DFT results

When Re$_2$STe$_3$ in No. 164 is calculated with r²SCAN+rVV10, the density of states within about 0.4 eV of the Fermi level is 0.793 states/eV per atom.
When LaAsO$_4$ in No. 141 is calculated with r2SCAN, the formation energy is -2.64 eV per atom. As measured, LaAsO4 (P21/c) has a formation enthalpy of -1556.9 kJ/mol (298 K).
We ran MACE-MPA-0 (machine-learned potential) on Au$_2$Ni$_4$MnMgN$_2$ in I4/mmm, no. 139 (-2% biaxial strain in the (100) plane) (remark: not the ground state) and found that its volume is 11.7 Å³ per atom.
When Mg$_2$HgZnTe$_4$ in No. 156 is calculated with PBEsol+D3(BJ), the volume is 31.1 Å³ per atom.
When HgZnCd$_2$SSe$_3$ in No. 8 is calculated with r2SCAN, the volume is 26.5 Å³ per atom.
We ran PBEsol on Lu$_2$S$_2$Te in No. 71 and found that its calculated band gap is 1.42 eV.
We ran r2SCAN on Na$_4$RaP$_2$ in No. 166 and found that its hole mass (harmonic mean over directions) is 0.444 m_e.
We ran HSE06 on YScO$_2$S in No. 99 and found that its calculated band gap is 4.42 eV.
We ran PET-MAD-S 1.6 (machine-learned potential) on MgScPtAu in No. 216 (same cell size and shape as MgScPtCu) and found that its lowest optical phonon at the zone centre (negative if imaginary) is 80.69 cm⁻¹.
We ran HISS+SOC on Ti3Pd in Pm-3n and found that its lowest optical phonon at the zone centre (negative if imaginary) is 141.4 cm⁻¹.
We ran r²SCAN+D3(BJ) on TiTa2V3N6 in P3m1 and found that its volume is 9.4 Å³ per atom.
We ran PBEsol on W$_3$Ag in No. 221 and found that its electron-phonon coupling constant λ is 0.458 and its electrons' mean free path at 300 K is 7.222 nm.
When La2Au4Zn3Cd in C222 is calculated with LDA (remark: doubtful: it includes the strain energy of another functional's geometry), the energy of mixing from LaAu2Zn2 and LaAu2Cd2 in the I4/mmm structure is 8.403 meV/atom.
When Zr3GeSn2 in P3m1 is calculated with LAK (remark: doubtful: it includes the strain energy of another functional's geometry), the formation energy is -0.02 eV per atom.
When Ti$_2$PtAl$_3$ in No. 156 is calculated with EAM (force field) (remark: doubtful: it relaxed to a cell whose proportions differ from the given one's by over 8%; without LO-TO splitting), the highest zone-center phonon frequency is 293 cm⁻¹.
When TiSe in P63/mmc (+1% uniaxial strain along [0001], other dimensions held) is calculated with r2SCAN (remark: without LO-TO splitting), the highest zone-center phonon frequency is 257 cm⁻¹.
We ran HSE06+D3(BJ) on In2Sb2S3Se3 in R3m (on the lattice of Bi2Sb2S3Se3) (remark: without LO-TO splitting) and found that its highest zone-center phonon frequency is 275 cm⁻¹.
When Cu2InGaSe4 in I-4 (+2% uniaxial strain along [110]) is calculated with r2SCAN, the energy relative to the unstrained cell is 2.103 meV/atom and the uniaxial stress, positive in tension is 1.446 GPa.
When ScRuNiIn in No. 216 is calculated with PET-OMat-S (machine-learned potential), the longitudinal speed of sound in a polycrystal is 5.153 km/s, the transverse speed of sound in a polycrystal is 2.711 km/s and the elastic Debye temperature is 357.4 K.
We ran RPA@r²SCAN on B2NP in Pmn21 and found that its formation energy is -0.38 eV per atom.
When CuAgHgGeS$_3$Te in No. 1 is calculated with PET-OMat-S (machine-learned potential), the bulk modulus is 49 GPa.
We ran rVV10 on V$_2$MoWO$_{10}$ in No. 81 (remark: not the ground state; doubtful: the gap is so narrow that the bands may be inverted) and found that its mean electron effective mass is 1.25 electron masses.
We ran rVV10 on Y$_4$Se$_3$SCl$_4$ in No. 42 (shear strain of +2.25% between the [100] and [001] directions) (remark: without LO-TO splitting) and found that its highest zone-center phonon frequency is 271 cm⁻¹.
We ran PBEsol on Fr2KLuI6 in Fm-3m (remark: doubtful) and found that its hole mass (harmonic mean over directions) is 1.167 m_e.
When Hf2Ti2C in P-3m1 is calculated with r2SCAN, the volume is 17.1 Å³ per atom.
We ran SevenNet-l3i5 (machine-learned potential) on CsWBr$_6$ in No. 166 (under biaxial strain of +4.5% in the (0001) plane, other dimensions fixed) (remark: without LO-TO splitting) and found that its highest zone-center phonon frequency is 208 cm⁻¹.
When SnPtO$_4$ in No. 10 is calculated with r²SCAN-L, the hole mass (harmonic mean over directions) is 1.938 m_e.
When CsRbH$_4$N$_2$ in No. 6 (biaxially strained by +1.5% in the (001) plane) is calculated with PET-MAD-S 1.6+D3(BJ) (machine-learned potential), the energy relative to the unstrained cell is 0.584 meV/atom and the mean in-plane stress, positive in tension is 0.381 GPa.
When B1 InN (biaxially strained by -2.4% in the (110) plane) is calculated with rSCAN, the energy relative to the unstrained cell is 18.52 meV/atom and the mean in-plane stress, positive in tension is -10.01 GPa.
When La2PtCu in Amm2 is calculated with r2SCAN, the density of states within about 0.2 eV of the Fermi level is 0.889 states/eV per atom and the mean Fermi velocity is 3.860 10⁵ m/s.
We ran vdW-DF3-opt1 on MgZn4S2Se3 in R3m and found that its volume is 21.8 Å³ per atom.
When Ba2WMoO8 in I-4 is calculated with r2SCAN, the volume is 16.8 Å³ per atom.